| Crystal | System | Method | Remark | Result |
|---|---|---|---|---|
| Mg-substituted rutile TiO2 with interstitial hydrogen (8-f.u. supercell, 1 Mg_Ti, 2 H_i) | lowest-energy arrangement identified, zero stress, space group Cm (No. 8), axes of the ideal rutile cell with a ≤ b | DFT (LDA) | not checked against measurements | unit cell parameter a 4.474 Å; cell parameter along the b axis 4.691 Å; c 2.934 Å; V per formula unit 30.79 Å^3; largest cell-angle deviation Δθ_max from 90° 1.0 ° |
| wurtzite AlN with Be on 4.17% of the cation sites and Hf on 4.17% of the cation sites | stress-free, one quasi-random Al44Be2Hf2N48 cell | DFT (r2SCAN) | not checked against measurements | a lattice parameter 3.120 Å; lattice parameter c 4.974 Å |